Computed values

With r2SCAN+rVV10, we obtain for the etch step (*N)SiF3 + HCl(g) + H2O(g) → *NH + H2O(g) + SiClF3(g) (HCl breaking the last Si-N back bond, with H2O as the proton's relay; once the site has reacted with 2 HF; the site also has a dative bond) on β-Si3N4(0001) with 6.0 NH2 and 6.0 NH per nm² (1.50 nm² cell) (remark: other bonds change too; the reference surface relaxed to a lower form) a zero-point vibrational energy correction to the overall reaction energy, separated reactants to separated products of 0.13 eV.